First-principles data

SnSi3Ge2C2 (Cm)
functional: DFT (PBE)
remark: doubtful: it includes the strain energy of another functional's geometry
ΔE_mix vs. Cm SnSi₃Ge₄ and Cm SnSi₃C₄: 57.95 meV/atom

SnSi₃Ge₃C (Cm)
functional: DFT (PBE)
remark: doubtful: it includes the strain energy of another functional's geometry
ΔE_mix vs. Cm SnSi₃Ge₄ and Cm SnSi₃C₄: 141.4 meV/atom